Within optB88-vdW, Y5Ge4 (C2/m) (remark: doubtful: it includes the strain energy of another functional's geometry) is found to have an energy of formation of -0.8 eV/atom. A neutral Al interstitial in Ti2AlSn (P4/mmm) (32-atom cell) was studied in HSE06, where its density of states within about 0.4 eV of the Fermi level equals 0.482 states/eV per atom. Within r2SCAN, PdPtIn2 (P4/mmm) is found to have a density of states within about 0.4 eV of the Fermi level of 0.315 states/eV per atom and an energy of mixing from PdIn and PtIn in the Pm-3m structure of -8.605 meV/atom. the MgRuNiGa(110) surface (F-43m) (10.5 Å thick) was studied in HSE06 (remark: doubtful: it includes the strain energy of another functional's geometry), where its surface energy equals 1.8 J/m2.